Calculated properties

Task: estimate the r2SCAN meta-GGA result for CaGeF6 in R-3, rhombohedral.
Answer: D_calc 3.31 g/cc, signed distance to the hull of all other phases (positive above) -39 meV atom⁻¹ and crystal binding energy relative to isolated atoms 4.68 eV/atom